formula; system; functional; remark; energy of substitution [eV]
ilmenite-type CaSnO3; Sr replacing Ca (Sr_Ca), 1/6 substitution; SCAN; doubtful: it includes the strain energy of another functional's geometry; 0.42